* ordered Bi2S1.5Te1.5 (space group No. 12), sheet, 1 layer thick: PBE+D3(BJ) cleavage energy 0.35 J/m²